Calculated properties

When the reaction Mo(cht)(CO)3 → Mo(cht)(CO)2* + CO* (Mo(cht)(CO)3 = tricarbonyl(cycloheptatriene)molybdenum) at a full inhibitor layer of acetylacetone (enol) (bound by Hacac → C5H7O2* + ½ H2; 3.3 per nm²), less one molecule per cell, on bare Mo(110) slab (supercell area of 1.54 nm²) is calculated with r2SCAN+rVV10 (remark: not checked against measurements; a spectator ligand has slipped on or left its metal), the E(adsorbed products) − E(separated reactants) is -1.22 eV. We ran optB88-vdW//r2SCAN+rVV10 on the reaction O-H* + HfCp(NMe2)3 → O-Hf(C5H5)(NMe2)2* + HNMe2 (HfCp(NMe2)3 = (cyclopentadienyl)tris(dimethylamido)hafnium) at a full inhibitor layer of pyrrole (bound by pyrrole + OH* → C4H4N* + H2O; 3.3 per nm²) on a-HfO2 with a surface OH coverage of 6.7 per nm² (supercell area of 1.19 nm²) (remark: not checked against measurements; a surface atom is drawn up, over an unknown barrier; one patch of a glass that a learned potential made; other bonds change too) and found that its E(adsorbed products) − E(separated reactants) is -0.49 eV and its net reaction energy with reactants and products at infinite separation is -0.43 eV. When the reaction GeH3* → GeH* + H2(g) (elimination from an adsorbed fragment; the group's H leaves with one of its own H atoms) at two bonded surface atoms (Ge-GeH3 and Ge-H) on H-covered Si(110) surface, apart from the reacting sites (surface supercell of 1.25 nm²) is calculated with RPBE//r2SCAN+rVV10 (remark: not checked against measurements; the surface rearranged as it relaxed), the reaction energy to the separated products is 1.12 eV, the pre-desorption reaction energy (to adsorbed products) is 1.20 eV and the desorption energy of the gas-phase product is -0.07 eV. We ran optB88-vdW//rev-vdW-DF2 on the dissociation of adsorbed HF into adsorbed F and H on Al/Ir-terminated IrAl(110) (remark: not checked against measurements) and found that its surface reaction energy ΔE, each adsorbate in its own cell is -1.08 eV. We ran RPBE//rev-vdW-DF2 on the reaction between adsorbed Al(CH3CH(CH2)CH3)3I and adsorbed TiI3 that yields adsorbed Al(CH3CH(CH2)CH3)2I and adsorbed Ti(CH3CH(CH2)CH3)I3 on the Al-terminated (110) surface of Al3Ti (remark: this method puts whole depositions too far uphill) and found that its surface reaction energy ΔE, each adsorbate in its own cell is 0.23 eV. When the reaction Ru(MeCp)2* + O* → Ru(cyclo[C(CH2)CHCHCHCH])(MeCp)* + OH* on Ru(0001) is calculated with optB88-vdW//rev-vdW-DF2 (remark: this method puts whole depositions too far uphill), the surface reaction energy ΔE, each adsorbate in its own cell is -1.11 eV. We ran r2SCAN+rVV10 on the reaction [C2H5O]* + HfCp2Me2 → Me* + [C2H5O]Hf(C5H5)2Me (HfCp2Me2 = bis(cyclopentadienyl)dimethylhafnium) at a full inhibitor layer of ethanol (bound by EtOH → C2H5O* + ½ H2; 6.7 per nm²), less one molecule per cell, on bare W(110) (1.48 nm² cell) (remark: not checked against measurements; the reference layer relaxed to a lower form) and found that its E(adsorbed products) − E(separated reactants) is -0.88 eV. When CH3N(C)CH* → CH3NCH* + C* on Rh(111) is calculated with optB88-vdW//rev-vdW-DF2 (remark: not checked against measurements), the surface reaction energy ΔE, each adsorbate in its own cell is -0.45 eV. When the reaction CO2* → CO* + O* on Al-terminated θ-CuAl2(001) is calculated with RPBE//rev-vdW-DF2 (remark: not checked against measurements), the surface reaction energy ΔE, each adsorbate in its own cell is -0.57 eV. When the reaction Br* + H* → HBr(g) (recombinative desorption) at the two atoms of one dimer (Si-Br and Si-H) on otherwise Cl-terminated Si(001)-(2×1) (simulation cell of area 2.36 nm²) is calculated with rev-vdW-DF2//r2SCAN+rVV10 (remark: not checked against measurements), the reaction energy to the separated products is 2.87 eV, the reaction energy (to the adsorbed products, before desorption) is 2.17 eV and the E_des of the gas-phase product is 0.70 eV. We ran r2SCAN+rVV10 on the reaction C3H9OSi* + H2 → C3H10OSi + H* at a full inhibitor layer of (dimethylamino)trimethylsilane (bound by SiMe3(NMe2) + H* → SiC3H9* + C2H7N; 2.8 per nm²) on Cu2O(100) surface bearing 5.6 bridging OH groups per nm², representing the native oxide of copper (supercell area of 1.43 nm²) (remark: this method missed its lab check on layers' densities and losses; the gaseous product is hardly bound there) and found that its E(adsorbed products) − E(separated reactants) is 0.66 eV. When the reaction Si3H8* → SiH3SiH2* + SiH3* on Si-terminated tetragonal MoSi2(112) precovered with 12.1 O per nm² (A = 1.24 nm²) is calculated with RPBE//rev-vdW-DF2 (remark: not checked against measurements; the surface itself rearranges; the layer has a lower arrangement that the search missed; may include a further rebuilding of the surface), the surface reaction energy ΔE, each adsorbate in its own cell is 0.43 eV.